According to r2SCAN+U, ZnCo2O4 (Fd-3m) (temperature: 300) has a largest principal value of the r2SCAN+U BTE lattice thermal conductivity tensor at 300 K of 61.52 W/(m·K), an average lattice thermal conductivity of the isotopically pure crystal at 300 K (BTE, r2SCAN+U) of 64.19 W/(m·K), a four-phonon contribution to the total scattering rate of heat-carrying phonons at 300 K (BTE, r2SCAN+U) of 3.8 %, a MFP above which phonons contribute half of κL at 300 K from the Boltzmann transport equation with r²SCAN+U of 246.8 nm, an a-axis lattice thermal conductivity κ_lat at 300 K (r2SCAN+U, phonon BTE) of 61.52 W/(m·K) and a lattice thermal conductivity along the b axis at 300 K (BTE, r2SCAN+U) of 61.52 W/(m·K).
According to r2SCAN+U, ZnNi4O5 (C2/m) (temperature: 300, grain: 1) (remark: without scattering by spins) has a largest principal value of the r2SCAN+U BTE lattice thermal conductivity tensor at 300 K of 22.85 W/(m·K), an average lattice thermal conductivity of the isotopically pure crystal at 300 K (BTE, r2SCAN+U) of 19.83 W/(m·K), an a-axis lattice thermal conductivity κ_lat at 300 K (r2SCAN+U, phonon BTE) of 18.75 W/(m·K), a lattice thermal conductivity along the b axis at 300 K (BTE, r2SCAN+U) of 22.85 W/(m·K) and a phonon thermal conductivity in the c direction at 300 K from the BTE with r2SCAN+U force constants of 18.95 W/(m·K).
At the r2SCAN+U level, distorted trirutile CrTa₂O₆ (temperature: 300) (remark: without scattering by spins) shows a largest principal value of the r2SCAN+U BTE lattice thermal conductivity tensor at 300 K of 4.40 W/(m·K), an average lattice thermal conductivity of the isotopically pure crystal at 300 K (BTE, r2SCAN+U) of 3.97 W/(m·K), an a-axis lattice thermal conductivity κ_lat at 300 K (r2SCAN+U, phonon BTE) of 4.21 W/(m·K), a lattice thermal conductivity along the b axis at 300 K (BTE, r2SCAN+U) of 4.25 W/(m·K) and a phonon thermal conductivity in the c direction at 300 K from the BTE with r2SCAN+U force constants of 3.41 W/(m·K).
At the r2SCAN+U level, K₂NiO₂ (I4/mmm, No. 139) (temperature: 300, grain: 1) (remark: without scattering by spins) shows a largest principal value of the r2SCAN+U BTE lattice thermal conductivity tensor at 300 K of 4.79 W/(m·K), an average lattice thermal conductivity of the isotopically pure crystal at 300 K (BTE, r2SCAN+U) of 3.82 W/(m·K), an a-axis lattice thermal conductivity κ_lat at 300 K (r2SCAN+U, phonon BTE) of 3.27 W/(m·K), a lattice thermal conductivity along the b axis at 300 K (BTE, r2SCAN+U) of 3.27 W/(m·K) and a phonon thermal conductivity in the c direction at 300 K from the BTE with r2SCAN+U force constants of 4.79 W/(m·K).
At the r2SCAN+U level, 6H-Ba₃Fe₂TeO₉ (temperature: 300) (remark: without scattering by spins) shows a largest principal value of the r2SCAN+U BTE lattice thermal conductivity tensor at 300 K of 3.52 W/(m·K), an average lattice thermal conductivity of the isotopically pure crystal at 300 K (BTE, r2SCAN+U) of 3.54 W/(m·K), an a-axis lattice thermal conductivity κ_lat at 300 K (r2SCAN+U, phonon BTE) of 3.52 W/(m·K), a lattice thermal conductivity along the b axis at 300 K (BTE, r2SCAN+U) of 3.52 W/(m·K) and a phonon thermal conductivity in the c direction at 300 K from the BTE with r2SCAN+U force constants of 3.46 W/(m·K).
According to r2SCAN+U, O'3-NaNiO2 (C2/m) (temperature: 300, grain: 20) (remark: without scattering by spins) has a largest principal value of the r2SCAN+U BTE lattice thermal conductivity tensor at 300 K of 29.66 W/(m·K), an average lattice thermal conductivity of the isotopically pure crystal at 300 K (BTE, r2SCAN+U) of 17.34 W/(m·K), an a-axis lattice thermal conductivity κ_lat at 300 K (r2SCAN+U, phonon BTE) of 13.13 W/(m·K), a lattice thermal conductivity along the b axis at 300 K (BTE, r2SCAN+U) of 29.66 W/(m·K) and a phonon thermal conductivity in the c direction at 300 K from the BTE with r2SCAN+U force constants of 8.60 W/(m·K).